r2SCAN+rVV10 run on amorphous Si₂N₂O terminated with 1.7 NH₂, 3.4 OH and 3.4 NH groups per nm², etch step (*N)(*O)2Si(OH) + H2O(g) → (*O)2Si(OH)2 + *NH (H2O breaking the Si-N back bond), four-coordinate Si site, Si-O = 1.62/1.63/1.63 Å and Si-N = 1.71 Å in the initial state, 1.71 Å bond dissociates, 1.18 nm² periodic cell (remark: its edge-sharing tetrahedra may be unusually reactive; one patch of a glass that a learned potential made; one site of one small amorphous model; the surface is metastable, as it has a lower form) finished: zero-point correction to the reaction energy (from the separated reactants to the product) = 0.14 eV
r2SCAN+rVV10 run on otherwise clean 2×1 surface of fully strained Si₀.₅Ge₀.₅(001) on Si, in-plane strain −2.0%, reaction Ga(CH3)2* → GaCH3* + CH3* (decomposition of an adsorbed fragment; the group's CH3 moves to a surface Si atom that is three or more bonds from its site, and its Ga atom bonds to a surface Ge atom that is two bonds from its site) at the two atoms of one dimer (Si-Ga(CH3)2 and Si-CH3), 2.36 nm² surface cell (remark: a state with two lone dangling bonds may have a lower, spin-polarized form; one random arrangement of the alloy; the reference surface isn't in its lowest form; the reference surface relaxed to a lower form) finished: zero-point correction to the reaction energy = 0.05 eV
r2SCAN+rVV10 run on α-Al₂O₃(0001) covered by 5.1 terminal OH and 5.1 bridging OH groups per nm², etch step *Al + *OH + HCl(g) → *Al-Cl + H2O(g) (HCl turning OH into H2O), 1.37 nm² surface cell finished: zero-point correction to the reaction energy (from the separated reactants to the separated products) = 0.06 eV
r2SCAN+rVV10 run on vitreous Ta₃N₅, reaction Ta-N + HCl → Ta-Cl + H-N of one molecule with one Ta-N bond, one scissile bond of 1.89 Å selected for a low-lying transition state, with 5 N around the target Ta and 3 Ta around the leaving N, whose other bonds are at 93° and 172° to it (remark: a learned potential made the glass; other bonds change too; the molecule splits at another bond first; the attacked bond doesn't fully break) finished: zero-point correction to the reaction energy (from the free gas and the empty glass) = 0.16 eV
r2SCAN+rVV10 run on fluorinated (111) surface of cubic bixbyite Y₂O₃, 3.1 F atoms/nm², ligand transfer F* + TiCl4 → Cl* + TiFCl3, which hands Cl to a top Y atom (originally bonded to 3 O and 3 F), 1.94 nm² surface cell (remark: the ligand ends on another atom) finished: zero-point correction to the reaction energy (from the separated reactants to the separated products) = 0.01 eV
r2SCAN+rVV10 run on amorphous InGaZnO4, reaction In-O + HF → In-F + H-O of one molecule with one In-O bond, at one 2.1 Å bond picked for a low product, with the attacked In bonded to 5 O, and the leaving O to 2 In and 2 Zn at angles of 101°, 119° and 128° to the bond (remark: a learned potential made the glass; the molecule falls apart with no barrier; the attacked bond doesn't fully break) finished: zero-point correction to the reaction energy (from the free gas and the empty glass) = 0.12 eV
r2SCAN+rVV10 run on vitreous Si₄O₅N₂, reaction Si-N + HBr → Si-Br + H-N of one molecule with one Si-N bond, attack at Si bearing 2 O and 2 N, one 1.73 Å bond chosen as representative, leaving N attached to 3 Si with its other bonds 107° and 129° from it (remark: a learned potential made the glass; the attacked bond doesn't fully break) finished: zero-point correction to the reaction energy (from the free gas and the empty glass) = 0.17 eV
r2SCAN+rVV10 run on Si(100)-2×1 slab with one OH on every dimer atom on one side of the row and one H on every dimer atom on the other, reaction O-H* + O-Zr(C5H5)(NMe2)2* → (O)2Zr(C5H5)(NMe2)* + HNMe2 (later ligand exchange; following O-H* + ZrCp(NMe2)3 → O-Zr(C5H5)(NMe2)2* + HNMe2; the grafted Zr is bonded to one O of the surface), 1.18 nm² supercell (remark: may be largely strain) finished: zero-point correction to the reaction energy (to the separated products) = 0.01 eV